Calculated properties

1. NaNbO3 (P4mm): SCAN R at 589 nm 17.01 %, n(589 nm) 2.404, Im(ñ) at 589 nm 0.000, n(193 nm) 1.168, Im(ñ) at 193 nm 1.141
2. SrNbO3 (R-3c, rhombohedral): GGA-PBEsol (remark: doubtful: two programs disagree under PBEsol) R at 589 nm 29.00 %, n(589 nm) 0.380, Im(ñ) at 589 nm 0.487
3. CsCO3 (R-3c, rhombohedral): r²SCAN R at 589 nm 1.856 %, n(589 nm) 0.763, Im(ñ) at 589 nm 0.043, n(193 nm) 1.533, Im(ñ) at 193 nm 0.062
4. KO (P4_2/mnm, tetragonal): mTASK R at 589 nm 2.605 %, n(589 nm) 1.385, Im(ñ) at 589 nm 0.000, n(193 nm) 1.456, Im(ñ) at 193 nm 0.000
5. Na2ZnOTe (P4/mmm, tetragonal): r2SCAN+D3(BJ) R at 589 nm 21.43 %, n(589 nm) 2.613, Im(ñ) at 589 nm 0.500, n(193 nm) 1.613, Im(ñ) at 193 nm 1.644
6. Heusler VNi2Al: GGA-PBEsol R at 589 nm 52.76 %, Im(ñ) at 589 nm 2.711, n(193 nm) 1.772, Im(ñ) at 193 nm 1.929
7. NaSr2NSe (P4/mmm, tetragonal): CAM-B3LYP R at 589 nm 11.55 %, n(589 nm) 2.029, Im(ñ) at 589 nm 0.000, n(193 nm) 2.470, Im(ñ) at 193 nm 0.412
8. CsBC (P63/mmc): LDA R at 589 nm 30.45 %, Im(ñ) at 589 nm 1.139, Im(ñ) at 193 nm 0.841
9. SnSe2 (P63/mmc): HLE17 R at 589 nm 26.11 %, n(589 nm) 1.948, n(193 nm) 1.096, Im(ñ) at 193 nm 2.577; vs experiment: SnSe2 (P-3m1): refractive index = 2.88 (along c)
10. KSr2NSe (P4/mmm, tetragonal): MS2 R at 589 nm 18.75 %, n(589 nm) 2.437, Im(ñ) at 589 nm 0.429, n(193 nm) 1.442, Im(ñ) at 193 nm 1.321
11. YPO2F2 (P-4m2): r²SCAN R at 589 nm 33.71 %, n(589 nm) 3.550, Im(ñ) at 589 nm 0.848, n(193 nm) 2.069, Im(ñ) at 193 nm 0.504
12. Ba2AuTlO4 (P4/mmm, tetragonal), fixed Ba2AuInO4 cell: r²SCAN R at 589 nm 16.25 %, n(589 nm) 2.350, Im(ñ) at 589 nm 0.035, n(193 nm) 1.818, Im(ñ) at 193 nm 0.994
13. RuAl (P4/mmm, tetragonal): GGA-PBEsol R at 589 nm 28.73 %, Im(ñ) at 589 nm 1.483, Im(ñ) at 193 nm 1.054
14. CaMg2NAs (P4/mmm): LDA R at 589 nm 36.48 %, n(589 nm) 3.787, Im(ñ) at 589 nm 0.966, n(193 nm) 1.468, Im(ñ) at 193 nm 1.905
15. Mg5CdO6 (P-6m2): HSE R at 589 nm 6.525 %, n(589 nm) 1.686, Im(ñ) at 589 nm 0.000, n(193 nm) 1.836, Im(ñ) at 193 nm 0.255
16. LaAgF4 (P4/mmm, tetragonal): HSE06+BSE R at 589 nm 5.319 %, n(589 nm) 1.599
17. B5N3As2 (Imm2, orthorhombic): r²SCAN R at 589 nm 22.03 %, Im(ñ) at 589 nm 0.044, n(193 nm) 3.411, Im(ñ) at 193 nm 1.551
18. LiMg2NS (P4/mmm): HSE06+BSE R at 589 nm 20.49 %, n(589 nm) 2.654
19. CaSn2S3 (I4/mmm, tetragonal): r2SCANh R at 589 nm 43.70 %, n(589 nm) 4.397, Im(ñ) at 589 nm 1.455, n(193 nm) 1.777, Im(ñ) at 193 nm 1.910